First-principles data

## CoSbO4 (#119), ε_biax = -1.6% in the (100) plane
DFT (LDA) results
near-Fermi-level density of states (DOS, window half-width ≈ 0.2 eV): 0.401 states/eV per atom
spin polarisation near the Fermi level: -51.18 %

## AlFe2Mo (#139), ε_biax = +2.25% in the (001) plane, all other strains zero
EAM (force field) results
remark: doubtful
strain-induced change in total energy: 12.14 meV atom⁻¹
mean in-plane stress σ∥ (positive = tensile): 5.670 GPa

## Gd5Ni6Ga11 (Cmmm)
PBE+U results
cell volume per atom: 17.4 Å^3/atom

## SnInAg5Sb (#25), ε_biax = +3% in the (001) plane
PW91 results
cell volume per atom: 21.4 Å^3/atom

## ZnCdSi2O6 (#146)
HSE06@PBE results
computed minimum direct band gap: 4.964 eV

## Cu3Ru5 (#229)
DFT-PBEsol results
near-Fermi-level density of states (DOS, window half-width ≈ 0.2 eV): 1.489 states/eV per atom
spin polarisation near the Fermi level: 48.33 %
largest atomic spin magnetic moment: 1.159 μB

## NiPt2Co (#160)
DFT-PBEsol results
intraband plasma frequency ωp (E ∥ c): 5.106 eV
bulk resistivity × MFP, directional mean: 6.138 10⁻¹⁶ Ω m²
ab-plane ρ × λ: 5.044 10⁻¹⁶ Ω m²
c-axis resistivity scaling figure of merit (ρ0λ): 10.85 10⁻¹⁶ Ω m²

## NbTaSi2 (#166)
DFT-PBE results
formation energy: -0.13 eV/atom

## MgZn2O3 (Imm2), at 5 GPa
vdW-DF-cx results
cell volume per atom: 11.7 Å^3/atom

## TaScN2 (#194), [11-20], [0001] shear strain component = +2.25%
DFT-PBE results
mean distance to the closest neighbouring atom: 2.191 Å
smallest first-neighbour distance of scandium: 2.187 Å
longest Sc–neighbour distance in the first coordination sphere: 2.233 Å

## ZnHgMg2O4 (#123)
DFT-r2SCAN results
formation energy: -1.74 eV/atom

## strontium monoxide (#129)
DFT (LDA) results
frequency of the lowest Γ-point optical mode (negative values denote imaginary frequencies): 136.9 1/cm